First-principles data

Crystal, Space group, System, Method, Remark, Result
Mg3IrO6, R-3, -, Boltzmann equation in r2SCAN, without scattering by spins, max-to-min anisotropy ratio of the phonon thermal conductivity at 300 K from r²SCAN BTE calculations 1.09; smallest principal value of the lattice thermal conductivity tensor at 300 K from the Boltzmann transport equation with r²SCAN 5.12 W m-1 K-1; mean κ_lat at T = 300 K obtained by solving the phonon Boltzmann equation with r2SCAN force constants 5.43 W m-1 K-1
VMoO5F, Pc, -, r2SCAN+U, -, net magnetization 0.00 μ_B/atom
Li₂PdCuH₆, "Fm3̄m, no. 225", spin-orbit: if heavy, isotropic Eliashberg theory in r2SCAN, -, "T_c (iso. Eliashberg, r2SCAN, incl. any SOC correction) 25.2 K"
Nb₆V₃O₁₁, "P3̄m1, no. 164", -, r2SCAN+U, -, density ρ 5.95 g cm⁻³; formation energy with respect to competing phases 183 meV/atom; N(E_F) 0.16 per eV per atom